{"formula": "tetragonal SnGe7 (tin germanide)", "sg": "I-42m", "xc": "DFT-LDA", "density of states N(E) averaged over approximately EF ± 0.2 eV [states/eV per atom]": 0.016}
{"formula": "NiCu3Al4", "sg": "P4/mmm", "xc": "GGA-PBEsol", "bulk modulus K [GPa]": 142}
{"formula": "rhombohedral LiClF6", "sg": "R-3", "xc": "GGA-PBEsol", "remark": "without LO-TO splitting", "ω_max(Γ) [cm-1]": 663}
{"formula": "tetragonal Mg2PbSiP4", "sg": "I-4", "xc": "r2SCAN meta-GGA", "volume [Å³ per atom]": 23.6}
{"formula": "cubic Mn-Al compound MnAl", "sg": "Pm-3m", "case": "(110) biaxial strain, ε = +1.6%", "xc": "rSCAN", "density of states N(E) averaged over approximately EF ± 0.2 eV [states/eV per atom]": 0.468, "average electron speed at the Fermi level [10⁵ m/s]": 5.669, "spin polarization around the Fermi energy [%]": -53.19, "highest spin magnetic moment among all atomic sites [μB]": 3.546, "experiment": "unstrained MnAl (τ, P4/mmm): ordered moment = 1.94 μB (for Mn)"}
{"formula": "orthorhombic Na2AgCl3 (sodium silver chloride)", "sg": "Immm", "case": "(001) biaxial strain, ε = -2%", "xc": "r2SCAN meta-GGA", "volume [Å³ per atom]": 21.3}
{"formula": "hexagonal Ni3Sb (nickel antimonide)", "sg": "P63/mmc", "xc": "r²SCAN-L", "E_f [eV atom⁻¹]": -0.09, "experiment": "Ni3Sb (δ, Pmmn): formation enthalpy = -75.3 kJ/mol"}
{"formula": "cubic ZnSe (zinc selenide)", "sg": "Fm-3m", "case": "(001) biaxial strain, ε = +2%", "xc": "PET-OMat-S (machine-learned potential)", "minimum optical phonon frequency ω_min at the Γ point (imaginary modes negative) [cm-1]": -82.11}
{"formula": "In5NP3As", "sg": "Imm2", "xc": "r2SCAN meta-GGA", "minimum optical phonon frequency ω_min at the Γ point (imaginary modes negative) [cm-1]": 46.75}
{"formula": "In3Al2PSb4", "sg": "R3m", "case": "+1% biaxial strain in the (0001) plane", "xc": "r2SCAN meta-GGA", "volume [Å³ per atom]": 31.3}
{"formula": "tetragonal Ga4CO4", "sg": "I-4", "case": "uniaxially strained by +1% along [110]", "xc": "HSE06 hybrid DFT", "theoretical minimum direct energy gap [eV]": 3.485}
{"formula": "tetragonal BeMgSn2P4 (beryllium magnesium tin phosphide)", "sg": "I-42m", "xc": "r2SCAN meta-GGA", "mass density [g/cm3]": 3.683, "nearest-neighbor distance averaged over all atoms [angstrom]": 2.319, "lattice parameter a [angstrom]": 5.680, "unit-cell edge length c [angstrom]": 11.03, "average distance from the P site to its first coordination shell [angstrom]": 2.195}